First-principles data

Task: estimate the rev-vdW-DF2 result for the surface reaction CH(ads) + O(ads) → OH(ads) + C(ads) on Ru(0001).
Answer: C-H bond length in the transition state (breaking bond) 1.44 Å, length of the forming H-O bond in the transition state 1.31 Å, absolute value of the transition-state imaginary frequency, frozen slab 1694 cm^-1, q$_{ads}$(TS), net Bader charge -1.23 e and E$_{ZPE}$(TS) − E$_{ZPE}$(IS) -0.14 eV

Q: What does rev-vdW-DF2 give for the surface reaction CH(ads) + O(ads) → OH(ads) + C(ads) on Ir(211)?
A: The C-H bond length in the transition state (breaking bond) is 1.44 Å, the length of the forming H-O bond in the transition state is 1.15 Å, the absolute value of the transition-state imaginary frequency, frozen slab is 1104 cm^-1, the q$_{ads}$(TS), net Bader charge is -0.92 e and the E$_{ZPE}$(TS) − E$_{ZPE}$(IS) is -0.11 eV.

Q: What does rev-vdW-DF2 give for Rh(211): cyclo[CH$_2$CH$_2$CH$_2$CH$_2$CH$_2$CH$_2$CH$_2$CH]* → cyclo[CH$_2$CH$_2$CH$_2$CH$_2$CH$_2$CH$_2$CHCH]* + H*?
A: The C-H bond length in the transition state (breaking bond) is 1.41 Å, the absolute value of the transition-state imaginary frequency, frozen slab is 525 cm^-1, the q$_{ads}$(TS), net Bader charge is -0.03 e and the E$_{ZPE}$(TS) − E$_{ZPE}$(IS) is -0.14 eV.

Q: What does rev-vdW-DF2 give for the bond scission of adsorbed CH$_3$C(CH$_3$)OH that gives CH$_3$C(CH$_2$)OH* and H* on molybdenum (110)?
A: The C-H bond length in the transition state (breaking bond) is 1.52 Å, the absolute value of the transition-state imaginary frequency, frozen slab is 905 cm^-1, the q$_{ads}$(TS), net Bader charge is -0.57 e and the E$_{ZPE}$(TS) − E$_{ZPE}$(IS) is -0.14 eV.